When trigonal germanium diselenide (GeSe2) (space group P-3m1) is calculated with optB88-vdW (remark: doubtful: it includes the strain energy of another functional's geometry), the energy per atom referenced to the P41212 structure is 66.38 meV atom⁻¹.
When cubic silica (SiO2) (space group Fd-3m) is calculated with CHGNet 0.3.0 (machine-learned potential), the energy per atom referenced to the P41212 structure is 6.37 meV atom⁻¹.